First-principles data

PBE+D3(BJ) predicts that a sheet of InS (two layers, turned 180°, S over S) has a conduction band minimum below the vacuum level of 4.63 eV.